Simulation summary

| Compound | Symmetry | System | Functional | Remark | Result |
|---|---|---|---|---|---|
| Hf₃PbBa₂O₉ | P4/mmm | -0.75% isotropic strain within the (110) plane | DFT (PBE) | - | energy relative to the unstrained cell 1.807 meV/atom; mean in-plane stress, positive in tension -2.466 GPa |
| GaIn₃P₃As | R3m | -2% isotropic strain within the (0001) plane | GFN1-xTB (tight binding) | - | energy relative to the unstrained cell 7.561 meV/atom; mean in-plane stress, positive in tension -2.398 GPa |
| SnPb2SiGe4 | Amm2 | +0.75% biaxial strain in the (010) plane | DFT-LDA | - | energy relative to the unstrained cell 1.068 meV/atom; mean in-plane stress, positive in tension 0.856 GPa |
| AlInScN₃ | Imm2 | -0.5% [100] uniaxial strain | DFT (PBE) | - | energy relative to the unstrained cell 0.342 meV/atom; uniaxial stress, positive in tension -1.829 GPa |
| BC₂N | P222₁ | -1.6% isotropic strain within the (010) plane | r2SCAN meta-GGA | doubtful: it includes the strain energy of another functional's geometry | energy relative to the unstrained cell 11.93 meV/atom |
| pyrite-type SnO₂ | Pa3̄ | -1% isotropic strain within the (111) plane | rigid-ion Morse (force field) | - | energy relative to the unstrained cell 3.088 meV/atom; mean in-plane stress, positive in tension -4.533 GPa |
| WAu₂S₄ | P4̄2m | -3% [110] uniaxial strain | PBE+D3(BJ) | - | energy relative to the unstrained cell 3.080 meV/atom; uniaxial stress, positive in tension -1.313 GPa |
| PtZrSn₂S₄Se₄ | - | 2D sheet, uniaxially strained in-plane by +3%, normal to a shortest lattice vector | DFT (PBEsol) | - | energy relative to the unstrained cell 7.033 meV/atom; uniaxial stress, positive in tension 1.897 N/m |
| ordered Mg₀.₅Hg₀.₅S | R3m | +1.5% isotropic strain within the (0001) plane | PET-MAD-S 1.6 (machine-learned potential) | - | energy relative to the unstrained cell 3.033 meV/atom; mean in-plane stress, positive in tension 1.363 GPa |
| Co4NiSi10 | R-3m | +4.5% shear strain between [1-100] and [0001] | GFN1-xTB (tight binding) | - | energy relative to the unstrained cell 3.106 meV/atom; shear stress 1.648 GPa |
| ordered In₀.₅Ga₀.₅N | P4̄m2 | +3% strain along the [110] axis, no transverse cell relaxation | DFT (PBEsol) | - | energy relative to the unstrained cell 7.789 meV/atom; uniaxial stress, positive in tension 6.186 GPa |
| ordered Sc₀.₅In₀.₅N | P3m1 | +1.5% isotropic strain within the (0001) plane | DFT (PBE) | - | energy relative to the unstrained cell 4.260 meV/atom; mean in-plane stress, positive in tension 2.849 GPa |